First-principles data

Ni3PdO (Pm-3m) / r2SCAN / interband ε2 (0.5 eV): 80 / interband ε2 (0.75 eV): 34 / interband ε2 (1 eV): 25 / interband ε2 (1.25 eV): 18 / interband ε2 (1.5 eV): 19 / interband ε2 (2 eV): 19
TiMo6 (R-3m) / r2SCAN / interband ε2 (0.5 eV): 92 / interband ε2 (0.75 eV): 53 / interband ε2 (1 eV): 46 / interband ε2 (1.25 eV): 47 / interband ε2 (1.5 eV): 42 / interband ε2 (2 eV): 30
CaLaBi6 (P4/mmm) / r2SCAN+rVV10 / interband ε2 (3 eV): 12 / interband ε2 (5 eV): 5.3
Ba2GaAl2 (C2/m) / r2SCAN / interband ε2 (0.5 eV): 36 / interband ε2 (0.75 eV): 26 / interband ε2 (1 eV): 19 / interband ε2 (1.25 eV): 19 / interband ε2 (1.5 eV): 16 / interband ε2 (2 eV): 12
PdCuGa4 (I4/mcm) / r2SCAN / interband ε2 (0.5 eV): 91 / interband ε2 (0.75 eV): 69 / interband ε2 (1 eV): 44 / interband ε2 (1.25 eV): 35 / interband ε2 (1.5 eV): 26 / interband ε2 (2 eV): 18
YRhInGa4 (P4/mmm) / r2SCAN / interband ε2 (3 eV): 20 / interband ε2 (5 eV): 8.3
SrAu6In4 (P-6) / r2SCAN / interband ε2 (3 eV): 8.9 / interband ε2 (5 eV): 3.7
La7Ni16 (I-42m) / r2SCAN / interband ε2 (0.5 eV): 54 / interband ε2 (0.75 eV): 47 / interband ε2 (1 eV): 40 / interband ε2 (1.25 eV): 38 / interband ε2 (1.5 eV): 30 / interband ε2 (2 eV): 23
TiTaFe4 (F-43m) / r2SCAN / interband ε2 (3 eV): 18 / interband ε2 (5 eV): 10
TiFe2Ir (P4/mmm) / r2SCAN / interband ε2 (3 eV): 22 / interband ε2 (5 eV): 8.4
YbRu3B2 (P6/mmm) / r2SCAN / interband ε2 (3 eV): 12 / interband ε2 (5 eV): 7.8
La10Sn4N3 (I4/mmm) / r2SCAN / interband ε2 (3 eV): 11 / interband ε2 (5 eV): 8.3
BaSrNb2O6 (P4/mmm) / r2SCAN / interband ε2 (3 eV): 0.55 / interband ε2 (5 eV): 1.9
CaZn9In2 (R-3m) / r2SCAN / interband ε2 (3 eV): 10 / interband ε2 (5 eV): 2.2
Sc3AgGa5 (P-62m) / r2SCAN / interband ε2 (3 eV): 17 / interband ε2 (5 eV): 9.3
La6PSe2S3 (C2/m) / r2SCAN+rVV10 / interband ε2 (3 eV): 3.5 / interband ε2 (5 eV): 5.4
Ca2Au7 (Cmcm) / r2SCAN / interband ε2 (0.5 eV): 104 / interband ε2 (0.75 eV): 72 / interband ε2 (1 eV): 34 / interband ε2 (1.25 eV): 25 / interband ε2 (1.5 eV): 23 / interband ε2 (2 eV): 13
LaYPdGa (Amm2) / r2SCAN / interband ε2 (0.5 eV): 55 / interband ε2 (0.75 eV): 48 / interband ε2 (1 eV): 43 / interband ε2 (1.25 eV): 28 / interband ε2 (1.5 eV): 20 / interband ε2 (2 eV): 15
La3Sn (I4/mmm) / r2SCAN / interband ε2 (0.5 eV): 94 / interband ε2 (0.75 eV): 50 / interband ε2 (1 eV): 37 / interband ε2 (1.25 eV): 36 / interband ε2 (1.5 eV): 33 / interband ε2 (2 eV): 18
NbPt2Zn (P4/mmm) / r2SCAN / interband ε2 (3 eV): 16 / interband ε2 (5 eV): 11
Ti3Pd2Zn (P4mm) / r2SCAN / interband ε2 (0.5 eV): 81 / interband ε2 (0.75 eV): 54 / interband ε2 (1 eV): 34 / interband ε2 (1.25 eV): 27 / interband ε2 (1.5 eV): 27 / interband ε2 (2 eV): 25
Ag4AuGa (Amm2) / r2SCAN / interband ε2 (3 eV): 4.0 / interband ε2 (5 eV): 4.5
Y6Mg5Sn (Cmmm) / r2SCAN / interband ε2 (0.5 eV): 26 / interband ε2 (0.75 eV): 19 / interband ε2 (1 eV): 19 / interband ε2 (1.25 eV): 23 / interband ε2 (1.5 eV): 27 / interband ε2 (2 eV): 18
YHf3Zr2N6 (C2/m) / r2SCAN / interband ε2 (3 eV): 1.6 / interband ε2 (5 eV): 4.0
Sr4FeSnO8 (P4/mmm) / r2SCAN+U / interband ε2 (0.5 eV): 2.4 / interband ε2 (0.75 eV): 1.7 / interband ε2 (1 eV): 0.42 / interband ε2 (1.25 eV): 0.25 / interband ε2 (1.5 eV): 0.26 / interband ε2 (2 eV): 0.89
BaCuGa3 (Cmcm) / r2SCAN / interband ε2 (0.5 eV): 52 / interband ε2 (0.75 eV): 47 / interband ε2 (1 eV): 33 / interband ε2 (1.25 eV): 27 / interband ε2 (1.5 eV): 23 / interband ε2 (2 eV): 14
Mg4InSn5 (P4/mmm) / r2SCAN / interband ε2 (0.5 eV): 132 / interband ε2 (0.75 eV): 55 / interband ε2 (1 eV): 43 / interband ε2 (1.25 eV): 36 / interband ε2 (1.5 eV): 26 / interband ε2 (2 eV): 26
CuAg3Zn12 (P4/mmm) / r2SCAN / interband ε2 (0.5 eV): 38 / interband ε2 (0.75 eV): 11 / interband ε2 (1 eV): 29 / interband ε2 (1.25 eV): 35 / interband ε2 (1.5 eV): 30 / interband ε2 (2 eV): 20
TaPd6Te (P4/mmm) / r2SCAN / interband ε2 (3 eV): 20 / interband ε2 (5 eV): 8.2
Ni4PtSn (P6/mmm) / r2SCAN / interband ε2 (3 eV): 8.9 / interband ε2 (5 eV): 7.1
ordered TiNiIrGa0.5Al0.5 (P-4m2) / r2SCAN / interband ε2 (3 eV): 18 / interband ε2 (5 eV): 9.8
Pd8Pt2Al (C2/m) / r2SCAN / interband ε2 (3 eV): 11 / interband ε2 (5 eV): 4.7